DFT results

[HSE06 hybrid DFT] V3Al (space group Pm-3n), Nb substituting for Al, 1 in 8: N(E) within ~0.4 eV of E_F = 0.989 states/eV per atom
[PET-OMat-S (machine-learned potential)] Y4BSeS2 (space group Cmmm): average volume per atom = 21.6 Å3/atom